Computed values

Formula & System & Theory & Remark & Result \\
\hline
adsorbate-free GaN(10$\bar{1}$0) & ordered monolayer of the thiol C12H23F3S (R-SH → RS* + H*, R = 12,12,12-trifluorododecyl, H* on a surface anion), 3.04 molecules per nm², 1 per cell & BEEF-vdW on rev-vdW-DF2 geometries & this kind of calculation missed its lab check; such changes were mostly too negative & change in work function on coating (the step in the vacuum level, with no band bending) 0.75 eV \\
unmodified platinum (111) & ordered monolayer of the phosphonic acid C4H11O3P (R-PO(OH)2 → RPO3* + H2, R = butyl), 4.28 molecules per nm², 2 per cell & r2SCAN+rVV10 on rev-vdW-DF2 geometries & this kind of calculation missed its lab check; such changes were mostly too negative & change in work function on coating -1.49 eV \\
clean rutile TiO$_2$(110) & ordered monolayer of the sulfonic acid C10H5F17O3S (R-SO3H → RSO3* + H*, R = 1H,1H,2H,2H-perfluorodecyl, H* on a surface anion), 3.49 molecules per nm², 2 per cell & BEEF-vdW on rev-vdW-DF2 geometries & this kind of calculation missed its lab check; sensitive to the slab's thickness; such changes were mostly too negative & change in work function on coating (the step in the vacuum level, with no band bending) 1.24 eV \\
adsorbate-free RuAl(110) & ordered monolayer of C6H6O (R-OH → RO* + ½ H2, R = phenyl), 3.19 molecules per nm², 2 per cell & r2SCAN+rVV10 on rev-vdW-DF2 geometries & this kind of calculation missed its lab check; r2SCAN+rVV10's magnetism here may be an artefact; such changes were mostly too negative; a ring has leant over, and binds through its carbons & change in work function on coating -1.31 eV \\